First-principles data

We ran r2SCAN+rVV10 on a Br atom (bonded to Si, and to Ti of the surface; one of 4 alike) of intact adsorbed SiBr4 on clean (100) surface of TiN (coverage 0.86 × 10¹⁴ cm⁻²) (remark: partly dissociated, with a bond stretched by over 18%; at best metastable, as a reacted form is lower) and found that its Br–Si bond length is 2.67 Å, its bromine–titanium bond distance to the surface is 2.60 Å and its vertical distance above the highest heavy atom of the adsorbate-free surface is 2.6 Å.